Computed values

According to PBEsol at r²SCAN's lattice, Zr on La's site next to interstitial H in hexagonal La2O3 [P-3m1] (charge 0, C1 but nearly Cs symmetry, local vibrational mode: the 2nd highest of 5) (remark: the structure may be metastable in r2SCAN) has a harmonic vibrational frequency (70-site supercell, single k-point) of 907 1/cm.
At the r²SCAN+rVV10 level, a loss peak (mostly the antisymmetric N-H stretch of hydrogen-bonded NH2 bonded to Hf and Si) in the infrared difference spectrum (after less before, reacting groups only, field normal to the surface, 20 cm-1 line width) of the step N-HfCl3* + N2H4 → N-HfCl2(NHNH2)* + HCl (earlier: HfCl4 binds at N-H and loses Cl as HCl) on β-Si3N4(0001) with 6.0 NH2 and 6.0 NH per nm² (1.5 nm² cell) (remark: such values missed their lab check in r2SCAN+rVV10; the product may have lower forms) shows a ν̃_harm of 3468 1/cm.
At the rev-vdW-DF2 level, the band of the antisymmetric deformation of CH3 bonded to N (mixed with the umbrella of CH3 bonded to N; 12 modes per cell) at the reacting site after the step Si-H* + Hf(NMe2)4 → Si-Hf(NMe2)3* + HNMe2 on 4H-SiC(0001), with one H on each top Si atom (1.0 nm² cell) (remark: the product may have lower forms) shows an intensity-weighted average harmonic wavenumber of 1432 1/cm.
At the HSE06 at r²SCAN's lattice level, the (Be<sub>i</sub> + P<sub>N</sub>) complex in wurtzite gallium nitride [P6<sub>3</sub>mc, #186] (charge +2, Cs symmetry, local vibrational mode: the 3rd highest of 6, mostly of atoms other than the defect's Be, in a phonon gap) (remark: its lab check passed, but had no case like this) shows a ν<sub>harm</sub> of 503 1/cm.
At the GGA-PBEsol level, the band of the Si-S stretch of S bonded to Ge and Si (one mode per cell) at the reacting site after the step S-H* + SiMe3(NMe2) → S-SiMe3* + HNMe2 on Ge(100)-(2×1) surface made up of H–Ge–Ge–SH dimers with all SH groups on one side of the row (in-plane cell area of 1.3 nm²) (remark: the product may have lower forms) shows a ν̃_harm of 438 1/cm.
According to r²SCAN+rVV10, the band of the symmetric C-H stretch of CH3 bonded to C (the lower in wavenumber of 2 such; one mode per cell) at the reacting site before the step (O)2Hf(NEtMe)2* + H2O → (O)2Hf(NEtMe)(OH)* + HNEtMe (earlier: Hf(NEtMe)4 binds at O-H and loses NEtMe as HNEtMe, then the grafted group loses NEtMe as HNEtMe to another O-H) on amorphous SiO2 with 4.1 OH per nm² (1.5 nm² cell) (remark: such values missed their lab check in r2SCAN+rVV10; one small patch, and a learned potential made the glass) has a ν̃_harm of 2987 1/cm, an anharmonic vibrational frequency in the Morse approximation of 2861 1/cm and a harmonic vibrational frequency upon H-to-D isotopic substitution of 2154 1/cm.
At the GGA-PBEsol level, the band of the O-H stretch of OH bonded to Ga and In (one mode per cell) at the reacting site before the step O-H* + Si2Cl6 → O-Si(SiCl3)Cl2* + HCl (SiCl3 = trichlorosilyl) on a-InGaZnO<sub>4</sub> with 6.9 surface OH sites per nm² (in-plane cell area of 1.2 nm²) (remark: such values missed their lab check in r2SCAN+rVV10; one small patch, and a learned potential made the glass) shows a ν̃_harm of 3670 1/cm.
At the r²SCAN+rVV10 level, the band of the bend of OH bonded to two Hf (mixed with the bend of CH bonded to two C and Hf; one mode per cell) at the reacting site after the step O-H* + HfCp2Cl2 → O-Hf(C5H5)2Cl* + HCl on hydroxylated m-HfO<sub>2</sub>(-111) (2.3 terminal OH and 2.3 μ-OH per nm²) (in-plane cell area of 1.3 nm²) (remark: such values missed their lab check in r2SCAN+rVV10; the product may have lower forms) shows a ν̃_harm of 987 1/cm and a harmonic vibrational frequency upon H-to-D isotopic substitution of 710 1/cm.
At the r2SCAN meta-GGA level, P<sub>Ge</sub> in hexagonal germanium dioxide (charge +1, C2 symmetry, local vibrational mode: the 6th highest of 9, in a phonon gap) (remark: its lab check passed, but had no case like this; may lie within the host's longitudinal optical band) shows a ν<sub>harm</sub> of 648 1/cm.
According to GGA-PBEsol, the band of the symmetric Cu-O stretch of O bonded to three Cu (mixed with the antisymmetric Ru-O stretch of O bonded to three Cu and Ru; one mode per cell) at the reacting site after the step RuO4 → RuO3* + O* on uncovered (111) face of copper (in-plane cell area of 0.9 nm²) (remark: such values missed their lab check in r2SCAN+rVV10; the product may have lower forms) has a ν̃_harm of 524 1/cm.
According to r2SCAN meta-GGA, the (Si<sub>In</sub> + Mg<sub>In</sub>) complex in bixbyite indium oxide [Ia-3, #206] (charge 0, C1 symmetry, local vibrational mode: the 5th highest of 6 found about its light atoms, mostly of atoms other than the defect's Si and Mg, in a phonon gap) (remark: its lab check passed, but had no case like this; the structure may be metastable in r2SCAN; further local modes may be missing; may lie within the host's longitudinal optical band) has a ν<sub>harm</sub> of 274 1/cm, a harmonic frequency with ²⁶Mg replacing ²⁴Mg at the defect's Mg site of 274 1/cm and an ω<sub>harm</sub> (¹⁶O → ¹⁸O at a nearby O) of 268 1/cm.
At the GGA-PBEsol level, the band of the bend of CH bonded to two C (the 9th highest in wavenumber of 9 such; one mode per cell) at the reacting site after the step O-H* + SiPh(OMe)3 → O-SiPh(OMe)2* + MeOH on (0001)-oriented α-Al<sub>2</sub>O<sub>3</sub> with a hydroxylated surface (15.3 bridging OH sites/nm²) (in-plane cell area of 1.4 nm²) (remark: such values missed their lab check in r2SCAN+rVV10; the product may have lower forms) shows a ν̃_harm of 692 1/cm.
At the PBEsol at r²SCAN's lattice level, Be on Ga's site next to Se on As's site in zinc-blende GaAs [F-43m] (charge 0, C3v symmetry, local vibrational mode: the 2nd highest of 2) shows a harmonic vibrational frequency (64-site supercell, single k-point) of 399 1/cm.
According to HSE06 at r²SCAN's lattice, the (O<sub>As</sub> + O<sub>As</sub>) complex in zinc-blende aluminum arsenide [F-43m, #216] (charge +2, C2v symmetry, local vibrational mode: the highest of 10 found about its light atoms, shared by the defect's O and O) (remark: further local modes may be missing) has a harmonic vibrational frequency (64-site supercell, single k-point) of 505 1/cm.
At the PBEsol at r²SCAN's lattice level, the (Li<sub>i</sub> + Mg<sub>Zn</sub>) complex in zincite (zinc oxide) (charge +1, Cs symmetry, local vibrational mode: the 3rd highest of 5, in a phonon gap) (remark: its lab check passed, but had no case like this) shows a ν<sub>harm</sub> of 303 1/cm.
At the r²SCAN+rVV10 level, the band of the skeletal bend at CH bonded to two C and Hf (mixed with the antisymmetric Hf-C stretch of CH bonded to two C and Hf; skeletal bend at C bonded to three C and Hf; the 3rd highest in wavenumber of 3 such; one mode per cell) at the reacting site after the step Si-H* + Hf(MeCp)2Me(OMe) → Si-Hf(MeCp)2(OMe)* + CH4 on H-terminated Si(100)-(2×1) (one H per dimer atom) (in-plane cell area of 1.2 nm²) (remark: the product may have lower forms) shows a ν̃_harm of 372 1/cm and a harmonic vibrational frequency upon H-to-D isotopic substitution of 346 1/cm.
At the GGA-PBEsol level, the band of the antisymmetric deformation of CH3 bonded to Si (6 modes per cell) at the reacting site after the step SiMe3(NMe2) → SiMe3* + NMe2* on O-covered W(110) (2×1, 0.5 ML, threefold hollows) (in-plane cell area of 1.1 nm²) (remark: such values missed their lab check in r2SCAN+rVV10; the product may have lower forms) shows an intensity-weighted average harmonic wavenumber of 1381 1/cm.
At the rev-vdW-DF2 level, the band of the symmetric N-C stretch of CH3 bonded to N (4 modes per cell) at the reacting site after the step Ti(NMe2)4 → Ti(NMe2)3* + NMe2* on uncovered (111) face of iridium (in-plane cell area of 1.0 nm²) (remark: such values missed their lab check in r2SCAN+rVV10; the product may have lower forms) shows an intensity-weighted average harmonic wavenumber of 927 1/cm.
According to rev-vdW-DF2, the band of the S-H stretch of weakly hydrogen-bonded SH bonded to three Zn (2 modes per cell) on zinc-blende ZnS(110) with 1 ML of H<sub>2</sub>S (one per surface Zn), one-third dissociated into SH and H (in-plane cell area of 1.2 nm²) has an intensity-weighted average harmonic wavenumber of 2456 1/cm.
At the rev-vdW-DF2 level, the band of the in-plane vibration of H bonded to three Rh (8 modes per cell) at the reacting site after the step SiH3* → SiH2* + H* (earlier: SiH4 dissociates at its bond to H) on bare Rh(111) (1.0 nm² cell) (remark: such values missed their lab check in r2SCAN+rVV10; two H had left the Si atom beforehand, which the equation doesn't show; the product may have lower forms) shows an intensity-weighted average harmonic wavenumber of 765 1/cm.
According to HSE06 at r²SCAN's lattice, the (V<sub>O</sub> + Al<sub>Y</sub>) complex in cubic yttrium oxide [Ia-3, #206] (charge 0, C1 symmetry, local vibrational mode: the only one found about its light atoms, mostly of atoms other than the defect's Al) (remark: its lab check passed, but had no case like this; may lie within the host's longitudinal optical band) has a ν<sub>harm</sub> of 622 1/cm.
At the r2SCAN meta-GGA level, the (C<sub>i</sub> + Sn<sub>C</sub>) complex in diamond (carbon) (charge -1, Cs symmetry, local vibrational mode: the highest of 5 found about its light atoms, mainly a stretch of C-C) (remark: the defect has a further local mode, which wasn't calculated) shows a ν<sub>harm</sub> of 1861 1/cm, a harmonic vibrational wavenumber after ¹²C → ¹³C isotopic substitution of the defect's C of 1823 1/cm and a harmonic vibrational frequency with carbon-13 substituted for carbon-12 at a neighboring site 1.32 Å from the defect's carbon atom of 1833 1/cm.
At the RPBE at r²SCAN's lattice level, C on O's site next to Sr on Zr's site in monoclinic ZrO2 [P21/c] (charge -2, at a 4-fold site of O, C1 symmetry, local vibrational mode: the only one, an asymmetric Zr-C-Zr stretch) (remark: its lab check passed, but had no case like this; the structure may be metastable in r2SCAN) shows a ν<sub>harm</sub> of 863 1/cm.
At the r²SCAN+rVV10 level, a loss peak (mostly the umbrella of CH3 bonded to N) in the infrared difference spectrum (after less before, reacting groups only, field normal to the surface, 20 cm-1 line width) of the step NMe2* → NMe* + CH3* (earlier: NMe2 is adsorbed alone) on uncovered (0001) face of ruthenium (in-plane cell area of 1.0 nm²) (remark: such values missed their lab check in r2SCAN+rVV10; the product may have lower forms) shows a ν̃_harm of 1449 1/cm.
According to HSE06 at r²SCAN's lattice, the (H<sub>i</sub> + Zr<sub>Sc</sub>) complex in cubic scandium oxide (charge 0, C1 symmetry, local vibrational mode: the 3rd highest of 3) has a harmonic vibrational frequency (80-site supercell, single k-point) of 857 1/cm.
According to rev-vdW-DF2, the band of the O-H stretch of weakly hydrogen-bonded OH bonded to Si (2 modes per cell) at the reacting site after the step O-H* + HfCl4 → O-HfCl3* + HCl on Si0.5Ge0.5(100), with OH on each dimer's Si and H on its Ge, on alternate sides of the row (1.2 nm² cell) (remark: one random arrangement of the alloy; the product may have lower forms) has an intensity-weighted average harmonic wavenumber of 3627 1/cm.
At the r2SCAN meta-GGA level, O on F's site next to O on F's site in CaF2 [Fm-3m] (charge 0, D2h symmetry, local vibrational mode: the 3rd highest of 3) (remark: may lie within the host's longitudinal optical band) shows a ν<sub>harm</sub> of 451 1/cm.
According to r2SCAN meta-GGA, the (Si<sub>Hf</sub> + Si<sub>Hf</sub>) complex in hafnon (hafnium silicate) (charge +2, C1 symmetry, local vibrational mode: the 2nd highest of 4 found about its light atoms, in a phonon gap) (remark: its lab check passed, but had no case like this; further local modes may be missing) has a ν<sub>harm</sub> of 748 1/cm and a harmonic LVM frequency (²⁸Si → ³⁰Si at both defect Si atoms) of 743 1/cm.
At the GGA-PBEsol level, the band of the antisymmetric C-H stretch of CH3 bonded to Si (2 modes per cell) at the reacting site after the step SiH3CH3(g) → SiH2CH3* + H* (at the two atoms of one dimer (bare Si and bare Si)) on clean Si<sub>0.25</sub>Ge<sub>0.75</sub>(001) with the 2×1 reconstruction (in-plane cell area of 2.5 nm²) (remark: the product may have lower forms) shows an intensity-weighted average harmonic wavenumber of 3040 1/cm.
According to rev-vdW-DF2, the band of the antisymmetric C-H stretch of CH3 bonded to N (2 modes per cell) at the reacting site after the step SiMe3(NMe2) → SiMe3* + NMe2* on bare InAs(110) (1.6 nm² cell) (remark: the product may have lower forms) has an intensity-weighted average harmonic wavenumber of 2958 1/cm.
At the HSE06 at r²SCAN's lattice level, the (P<sub>In</sub> + Mg<sub>In</sub>) complex in zinc-blende indium phosphide (charge +1, Cs symmetry, local vibrational mode: the highest of 12 found about its light atoms) (remark: further local modes may be missing) shows a harmonic vibrational frequency (64-site supercell, single k-point) of 416 1/cm.